DFT results

## MnMoAs₂ (space group P2₁/m), (101) surface plane, slab: large
r²SCAN results
E_ads(H) from r2SCAN: -0.10 eV
OH adsorption energy using the regularized-restored SCAN (r²SCAN) functional: -0.769 eV
atomic hydrogen adsorption energy minus OH adsorption energy from the r²SCAN meta-GGA: 0.66 eV

## SnCuAsTe (space group R3m), (0001) surface plane
r²SCAN results
E_ads(H) from r2SCAN: 0.49 eV

## IrNa₂O₃ (space group C2/m), (001) surface plane, slab: large
r²SCAN results
E_ads(H) from r2SCAN: -0.304 eV

## Pt₂YSi (space group Pnma), (101) surface plane
r²SCAN results
E_ads(H) from r2SCAN: -0.56 eV
OOH adsorption energy using the regularized-restored SCAN (r²SCAN) functional: 1.675 eV
atomic hydrogen adsorption energy minus OOH adsorption energy from the r²SCAN meta-GGA: -2.24 eV